Simulation summary

| Compound | Theory | ΔH_rxn at 298 K [kJ/mol] |
|---|---|---|
| gas-phase conversion of Al(CH₃O)₂F to Al(CH₃O)₃ via protonolysis by CH₃OH with release of HF | PW6B95-D3(BJ)//ωB97X-D3(BJ) | 48.2 |